Calculated properties

harmonic transition-state theory on r²SCAN+rVV10//rev-vdW-DF2 gives the formation of CH3* and OH* from CH3OH* on molybdenum (321) precovered with CH2CHCH2 at an areal density of 2.7 × 10¹⁴ cm⁻² (A = 1.11 nm²) (remark: the same calculation in rev-vdW-DF2 missed its lab check on clean surfaces' barriers; a structure isn't fully relaxed) a log10 of the forward rate constant in s⁻¹ at 200 °C of 7.8, a log10 of the forward rate constant in s⁻¹ at 300 °C of 9.1, a log10 of the forward rate constant in s⁻¹ at 400 °C of 10.0 and a 300 °C reverse rate constant per site at unit coverages, log10(k/s⁻¹) of -11.3.
ωB97X-D3(BJ) gives the transition state of the gas-phase ligand exchange Rh(C2H4)2(acac) + AlCl3 → Rh(C2H4)2Cl + Al(acac)Cl2 (singlet path, step 2 of 2; acac: acetylacetonate) a separation of the aluminum and oxygen atoms between which the reaction forms a bond of 1.81 Å and a Mayer bond order of the Al–O bond formed in the reaction of 1.44.
r²SCAN ΔSCF on r²SCAN+rVV10 geometries gives a surface Ti atom (bonded to 5 O, and to Cl of the adsorbate; 0.8 Å below the adsorbate-free surface's top heavy atom) beside intact adsorbed Si2Cl6 on pristine (101) facet of anatase TiO2 (adsorbed at a surface density of 0.86 × 10¹⁴ per cm²) (remark: its lab check passed, but had no case like this; at best metastable, as a reacted form is lower; less sure for a transition metal in a compound) a titanium 2p3/2 core-electron binding energy shift (ΔCEBE) from the same level in the substrate of -0.13 eV, a Ti 2p3/2 BE shift from the substrate line (initial-state part only) of -0.29 eV and a relaxation contribution to the Ti 2p3/2 chemical shift with respect to the substrate peak of 0.16 eV.
LAK on r²SCAN geometries gives F-43m GaP with [C_P] = 1.5×10²¹ cm⁻³ (6.25% of P sites) (periodic dopants in charge state q = 0, undoped lattice parameters from r2SCAN, w/o SOC) (remark: not checked against measurements) a hole Fermi energy (Ev − EF) with the acceptors replaced by host atoms and their holes compensated by jellium of 0.321 eV.
r²SCAN+rVV10//rev-vdW-DF2 gives HCOO adsorbed on Ru(0001) already carrying 2.9 PF3 adsorbates per square nanometre (A = 1.02 nm²) (remark: the same calculation in rev-vdW-DF2 missed its lab check on clean surfaces) a formation energy relative to H2O(g), CH4(g) and H2(g) of 0.66 eV and a change in adsorbate binding energy from the clean surface (positive = weakened, negative = strengthened) of -0.07 eV.
DFT-r2SCAN gives an O atom (bonded to 2 Ga and 1 Zn; 3.28 Å from the defect) at an O vacancy holding one H (charge -1; as H on metal; the missing O was bonded to 2 In, 1 Ga and 1 Zn; nearest metals Zn at 2.0 Å, In at 2.2 Å, In at 2.3 Å, Ga at 2.5 Å and Ga at 3.3 Å) in amorphous 4:1:1 indium-gallium-zinc oxide (remark: such values missed their lab check; a learned potential made the glass; it may ionize in a larger cell; metals trap two of the electrons, and in HSE06 such forms are almost never as stable as charge +1) a C_Q (e²qQ/h) of ¹⁷O of 5.11 MHz and an EFG tensor asymmetry of 0.60.
PBEsol on r²SCAN geometries gives substitutional Zn on the Ru site in amorphous Ru72B28 (avg. over sites) (remark: not checked against measurements; a learned potential made the glass; other atoms move most in some hops; some hops end in hardly any well; sites were chosen for an easy hop of the host's atom) an Em into a neighbouring V_Ru of 0.47 eV.
PBE0-D3(BJ)//ωB97X-D3(BJ) predicts that the gas-phase dissociative ionization e⁻ + VCl3(NMe2) → VCl3 + NMe2⁺ (rearranged) + 2 e⁻ (remark: not checked against measurements) has a thermochemical reaction threshold ΔE(0 K) of 8.55 eV.
PBE0-D3(BJ)//ωB97X-D3(BJ) predicts that the gas-phase protolysis Pt(MeCp)(CH3)3 + (CH3)2NNH2 → Pt(CH3N(CH3)NH)(MeCp)(CH3)2 + CH4 (remark: the same calculation in ωB97M-V missed its lab check on transition metals' reaction enthalpies) has an enthalpy of reaction at 298 K of 4.7 kJ mol⁻¹.
r²SCAN with HSE06 band edges predicts that a Ca_Ga center in cubic gallium aluminum phosphide (Ga3AlP4) in P-43m (ordered alloy) (remark: such peaks were too low in GaN; this method missed its lab check on levels) has an emission maximum assuming radiative electron capture by a center of charge 0 of 1.70 eV.
DFT-PBEsol predicts that the band of the antisymmetric deformation of CH3 bonded to C (2 modes per cell) at the reacting site after the step O-MoCl4* + AlEt3 → O-MoEtCl3* + AlEt2Cl (earlier: MoCl5 binds at O-H and loses Cl as HCl) on α-cristobalite SiO2(101) surface with 4.9 single silanol groups per nm² (simulation cell of 1.6 nm²) (remark: not checked against measurements; another conformer than in r2SCAN+rVV10; the product may have lower forms) has an infrared intensity per cell for polarization perpendicular to the surface of 2.4 km/mol.
r²SCAN+rVV10//rev-vdW-DF2 gives IrF6* → IrF5* + F* on Ir(111) precovered with 4.8 C2H5/nm² (A = 1.03 nm²) (remark: the same calculation in rev-vdW-DF2 missed its lab check on clean surfaces' barriers) an activation barrier relative to the adsorbed reactant of 0.72 eV, an apparent activation barrier, referenced to the gas-phase reactant of -2.46 eV and a transition-state destabilisation relative to the clean surface, both energies referenced to the gas (positive = less stable) of 0.29 eV.
DFT-r2SCAN predicts that a Ga atom (bonded to 4 O; 2.34 Å from the defect) at interstitial H (charge +1; as a hydroxyl; nearest metals Ga at 2.3 Å, In at 2.5 Å, Zn at 2.5 Å, In at 2.8 Å and In at 3.4 Å) in InGaZnO4 with an amorphous structure (remark: such values missed their lab check; a learned potential made the glass; includes a lasting rearrangement of the glass) has a ⁷¹Ga NMR quadrupolar coupling parameter C_Q of 14.0 MHz and an EFG tensor asymmetry of 0.52.
DD-PBE0 on HSE06 geometries gives a Sn_Mg center in rocksalt MgO (charge +1, spin 1/2, about Oh symmetry, nucleus: O with 5 Mg at 2.07 to 2.16 Å and 1 Sn at 2.18 Å, 2.18 Å from the atom with the most spin, mean of 6 alike) (remark: this charge is never the stable one) an a_iso(¹⁷O) of -122 MHz, an electron–nuclear dipolar coupling constant T for ¹⁷O (A∥ = A_iso + 2T) of -14.7 MHz, a ¹⁷O nuclear quadrupole coupling e²Qq/h of -1.58 MHz and a Voronoi atomic spin population ρ of 0.093 electrons.
rev-vdW-DF2//r²SCAN+rVV10 gives the etch step (*Ge)GeBr3 + HCl(g) → *GeH + GeBr3Cl(g) (HCl breaking the last Ge-Ge back bond; once the site has reacted with 2 Br2) on Ge(100)-(2×1), with one Br on each dimer atom (1.28 nm² cell) (remark: r2SCAN+rVV10 missed its lab check on barriers; a barrierless path may exist; a higher saddle may lie on the way; includes the strain of a crowded layer; other bonds change too; the saddle covers only a later part of the step) a barrier height above the first point on the reaction path of 0.94 eV and a saddle-point energy relative to the separated-reactant asymptote of -0.18 eV.
DFT-r2SCAN predicts that a nearest-neighbor Zn_Ga–Li_i pair in β-Ga2O3 (q = 0, 6-fold coordinated Ga site, host Ga–O bond lengths 1.94–2.07 Å) has a net Bader charge of one gallium atom located 3.0 Å from the centre of the defect of 1.87 e, a mean Bader charge per atom for 2 Ga atoms lying 3.1 Å from the defect center of 2.00 e, a net Bader charge of one oxygen atom located 3.2 Å from the centre of the defect of -1.29 e, a mean Bader charge per atom for 2 Ga atoms lying 3.8 Å from the defect center of 1.91 e and a net Bader charge of one oxygen atom located 4.2 Å from the centre of the defect of -1.30 e.
harmonic transition-state theory on rev-vdW-DF2 predicts that the reaction Si2H6* → SiH3SiH2* + H* on Si-terminated IrSi(011) (axes b < a < c) precovered with 4.4 PF3 per nm² (A = 1.57 nm²) (remark: this method missed its lab check on clean surfaces' barriers; the surface itself rearranges; a bond is so stretched that an adsorbate may be little more than its pieces; the saddle has no imaginary mode on a rigid slab) has a 300 °C reverse rate constant per site at unit coverages, log10(k/s⁻¹) of 8.3.
r²SCAN+rVV10 gives the reaction Si-O + CH3OH → Si-OCH3 + H-O of one molecule with one Si-O bond in amorphous-phase HfSiO4 (site selected as typical, Si–O distance 1.62 Å, first shell of 4 O for the attacked Si and 2 Si for the leaving O, Si–O–Si = 133°) (remark: barely checked against measurements; a learned potential made the glass; probably about 0.2 eV too low, to judge by coupled cluster on molecules; the search is unsure in glasses with a metal) a transition-state energy relative to the gas-phase molecule and pristine glass of 1.74 eV and a reaction barrier measured from the molecule's most stable state beside the bond of 0.82 eV.
PBE0-D3(BJ)/SMD//B3LYP-D4 with no outer waters predicts that the aqueous conversion of [Cd(C2HO4)(H2O)5]⁺ (octahedral, singlet, ligand bound by 1 carboxyl O, protonated at carboxyl O) to [Cd(C2HO4)(H2O)6]⁺ (pentagonal bipyramidal, singlet, ligand bound by 1 carboxyl O, protonated at carboxyl O) (balanced by liquid water; ligand, in any protonation state: oxalate) (remark: not checked against measurements) has a standard free energy change ΔG° at 25 °C of 12.7 kJ mol⁻¹.
PBEsol ΔSCF on r²SCAN+rVV10 geometries predicts that a surface Al atom (bonded to 2 Al, and to 3 F and Cl of the adsorbate; 1.9 Å above the adsorbate-free surface's top heavy atom) beside reacted ClF3 (split into Cl (on Al) and 3 × F (on Al)) on bare Al(111) (coverage 0.91 per nm²) (remark: its lab check passed, but had no case like this; other products may be lower) has an Al 2p3/2 core-level binding energy (CLBE, Fermi-level reference, aligned to one measured peak) of 74.33 eV and an aluminum 2p3/2 core-electron binding energy shift (ΔCEBE) from the same level in the substrate of 1.69 eV.
rev-vdW-DF2 gives H loss from cyclo[CCH(O)CH2CH2CCHCH2CH2]* to the surface, giving cyclo[CCH(O)CH2CH2CCHCHCH2]* + H*, on Rh(100) (remark: not checked against measurements) a reaction energy for separately adsorbed reactants and products of -0.55 eV.
rev-vdW-DF2 predicts that adsorbed SiHCl2 on the silicon-terminated (10-12) surface of NbSi2 already bearing 7.8 CH3O per square nanometer (A = 1.53 nm²) (remark: the surface itself rearranges) has a net Bader charge of the adsorbate of -0.63 e, an adsorption-induced work function change of 0.53 eV and an ω_max of the adsorbate (harmonic) of 2153 cm-1.
DFT-HSE06 gives interstitial O near the Si(001)/SiO2 interface (1.3 Å into the Si from interface 1, bonded to 2 Si at charge 0) (remark: one site in one model; the defect moves or rebonds away from this site) a total spin magnetic moment (q = 0) of 0.00 μ_B, a closest-neighbor bond length of the O atom, to Si, charge state 0 of 1.606 Å and a partial charge of the oxygen atom from intrinsic atomic orbitals, charge state 0 of -0.93 e.
HSE06 + one-dimensional multiphonon theory gives a nearest-neighbor Mg_Si–P_C pair in 4H-SiC (on the quasi-cubic site of C and the quasi-cubic site of Si, net spin 2 μB at charge +1 and 1 μB at charge 0) (remark: the spin is unsure; from an extrapolated curve; such values missed their lab check badly, and real capture can be far faster) a hole capture cross section by direct multiphonon emission at 300 K for the defect in charge state 0 of 1.7e-14 cm², a hole capture cross section by direct multiphonon emission at 150 K for the defect in charge state 0 of 2.4e-14 cm², a hole capture cross section by direct multiphonon emission at 450 K for the defect in charge state 0 of 1.4e-14 cm², a nonradiative hole capture coefficient at 300 K, direct multiphonon emission, for a centre initially in charge state 0 of 1.6e-07 cm³/s and an activation energy of the hole capture cross section near 300 K for charge state 0 of -0.01 eV.